Simulation summary

* Cs2UI2Br4 (No. 139): r2SCAN+U mean Bader basin volume (Cs) 42.4 Å³, mean Bader basin volume (U) 20.4 Å³, mean Bader basin volume (I) 52.9 Å³, mean Bader basin volume (Br) 43.0 Å³
* SrAg2Al (No. 166): DFT (r2SCAN) mean Bader basin volume (Sr) 21.6 Å³, mean Bader basin volume (Ag) 29.3 Å³, mean Bader basin volume (Al) 18.6 Å³
* Rh2AuSn4 (R-3m): DFT (r2SCAN) mean Bader basin volume (Rh) 20.1 Å³, mean Bader basin volume (Au) 24.0 Å³, mean Bader basin volume (Sn) 20.7 Å³
* MgMn2FeC (No. 123): DFT (r2SCAN) mean Bader basin volume (Mg) 5.8 Å³, mean Bader basin volume (Mn) 15.3 Å³, mean Bader basin volume (Fe) 15.7 Å³, mean Bader basin volume (C) 11.2 Å³